{"compound": "a-Al2O3-coated a-InGa3Zn2O8", "system": "Ga atom (bonded to 4 O at 1.85 to 1.97 Å; 3.0 Å from the defect's centre; 0.1 Å into the amorphous Al2O3 from the interface) at an O vacancy (charge +2; 1.9 Å into the amorphous Al2O3 from the interface) in a stack", "method": "HSE06 ΔSCF", "remark": "atoms' shifts narrowly missed their lab check; one small model of the interface; includes this model's interface dipole", "Ga 2p chemical shift from the average binding energy in the bulk-like region of the amorphous InGa3Zn2O8 in the absence of the defect [eV]": 1.30}
{"compound": "amorphous In-Ga oxide (In:Ga = 1:1)", "system": "Ga atom (neighbours O at 1.82, 1.84 and 1.89 Å; H at 1.58 Å; nearest metal Ga at 2.98 Å; 1.58 Å from the defect) at an O vacancy holding two H (charge +2; as one H on metal and a hydroxyl; the missing O was bonded to 2 In and 1 Ga; nearest metals Ga at 1.8 Å, In at 2.3 Å, In at 2.9 Å, In at 3.7 Å and Ga at 3.7 Å)", "method": "HSE06 ΔSCF on r2SCAN geometries", "remark": "not checked against measurements; a learned potential made the glass; without the cell's charged background, about 0.2 eV higher per unit of positive charge", "ΔBE(Ga 2p) relative to the Ga mean in the defect-free film [eV]": 0.12}
{"compound": "alpha-GaN", "system": "Ca_Ga-V_N, charge +2, atom: Ga with 3 N at 1.86 to 1.87 Å, 2.4 Å from the defect", "method": "r2SCAN ΔSCF", "remark": "such values missed their lab check, which had only other elements", "Ga 2p core-level shift (CLS) referenced to the ideal bulk crystal [eV]": 1.66, "initial-state contribution to the Ga 2p core-level shift relative to the perfect crystal [eV]": 1.87, "ΔE_B(Ga 2p) due to final-state effects (vs. the pristine host) [eV]": -0.21}
{"compound": "amorphous indium gallium zinc oxide with an atomic ratio of In:Ga:Zn = 1:2:1", "system": "Ga atom (neighbours O at 1.89, 1.90, 1.92, 1.93 and 1.94 Å; nearest metal Ga at 3.03 Å; 2.58 Å from the defect) at interstitial H (charge +1; as a hydroxyl; nearest metals Ga at 2.3 Å, Ga at 2.6 Å, In at 2.7 Å, Ga at 2.8 Å and In at 3.0 Å)", "method": "r2SCAN ΔSCF", "remark": "not checked against measurements; a learned potential made the glass; without the cell's charged background, about 0.2 eV higher per unit of positive charge", "ΔBE(Ga 2p) relative to the Ga mean in the defect-free film [eV]": 0.02}
{"compound": "amorphous indium gallium zinc oxide with an atomic ratio of In:Ga:Zn = 1:4:1", "system": "Ga atom (with a share of the trapped electrons; neighbours O at 1.86, 1.90 and 1.98 Å; nearest metal Ga at 2.37 Å; 1.72 Å from the defect) at an O vacancy holding one H (charge -1; as H on metal; the missing O was bonded to 3 Ga; nearest metals Ga at 1.7 Å, Ga at 1.7 Å, Ga at 1.7 Å, Ga at 3.5 Å and Ga at 3.7 Å)", "method": "r2SCAN ΔSCF", "remark": "not checked against measurements; a learned potential made the glass; metals trap two of the electrons, and in HSE06 such forms are almost never as stable as charge +1; without the cell's charged background, about 0.2 eV higher per unit of positive charge", "ΔBE(Ga 2p) relative to the Ga mean in the defect-free film [eV]": -0.82}
{"compound": "amorphous indium gallium zinc oxide with an atomic ratio of In:Ga:Zn = 3:2:1", "system": "Ga atom (neighbours O at 1.83, 1.83, 1.86 and 1.92 Å; nearest metal Zn at 2.90 Å; 2.47 Å from the defect) at interstitial H (charge +1; as a hydroxyl; nearest metals Ga at 2.5 Å, In at 2.6 Å, Ga at 2.6 Å, In at 2.7 Å and In at 2.8 Å)", "method": "HSE06 ΔSCF on r2SCAN geometries", "remark": "not checked against measurements; a learned potential made the glass; without the cell's charged background, about 0.2 eV higher per unit of positive charge", "ΔBE(Ga 2p) relative to the Ga mean in the defect-free film [eV]": -0.07}
{"compound": "Ga2O3 (amorphous)", "system": "Ga atom (neighbours O at 1.82, 1.84 and 1.88 Å; H at 1.58 Å; nearest metal Ga at 3.03 Å; 1.58 Å from the defect) at an O vacancy holding one H (charge +1; as H on metal; the missing O was bonded to 3 Ga; nearest metals Ga at 1.7 Å, Ga at 1.9 Å, Ga at 2.3 Å, Ga at 3.0 Å and Ga at 3.7 Å)", "method": "HSE06 ΔSCF on r2SCAN geometries", "remark": "not checked against measurements; a learned potential made the glass; without the cell's charged background, about 0.2 eV higher per unit of positive charge", "ΔBE(Ga 2p) relative to the Ga mean in the defect-free film [eV]": 0.35}
{"compound": "amorphous ternary oxide containing gallium and zinc in a mole ratio of 5 to 1", "system": "Ga atom (neighbours O at 1.82, 1.82, 1.82 and 1.91 Å; nearest metal Ga at 3.02 Å), defect-free, quenched sample 4", "method": "r2SCAN ΔSCF", "remark": "not checked against measurements; a learned potential made the glass", "ΔBE(Ga 2p) relative to the Ga mean in the defect-free film [eV]": 0.10}